Simulation summary

compound & symmetry & functional & calculated band gap [eV] \\
\hline
ZrNb$_{3}$O$_{6}$ & R$\bar{3}$ & HSE06 & 1.94 \\
CsCo2AsBr8 & R-3 & HSE06 & 3.26 \\
KLuGeSe3 & P21/m & HSE06 & 1.52 \\
BaZn2(SeO3)2Cl2 & R-3m & HSE06 & 5.70 \\
C$_{7}$H$_{13}$NO$_{2}$S$_{2}$ & P2$_{1}$ & HSE06 & 5.37 \\
C$_{11}$H$_{15}$NO$_{2}$ & P2$_{1}$ & HSE06 & 5.31 \\
Rb$_{4}$HCl$_{2}$F & P2/m & HSE06 & 5.04 \\
AuSnIrS$_{3}$ & Cmcm & HSE06 & 0.00 \\
Fr$_{2}$KScBr$_{6}$ & Fm$\bar{3}$m & HSE06 & 4.69 \\
Na$_{2}$PtIr$_{2}$S$_{6}$ & C2/m & HSE06 & 1.86 \\
C$_{12}$H$_{10}$Br$_{2}$Se$_{2}$ & P2$_{1}$ & HSE06 & 2.40 \\
Cs$_{2}$TiCl$_{2}$F$_{4}$ & C2/m & r2SCAN+rVV10 & 3.66 \\